Calculations on Mg2PdIn2 [#139] with r2SCAN+rVV10 yield a flat-surface absorptance averaged over the solar spectrum of 17 %, a plasmonic FOM (−Re ε/Im ε) at 633 nm of 1.66, a R at 633 nm of 84 %, a visible light transmittance of a film 10 nm thick of 19 %, a variation of reflectance R with polarisation at 633 nm of 0 points and a ratio of the second-largest to the largest principal plasma energy of 1.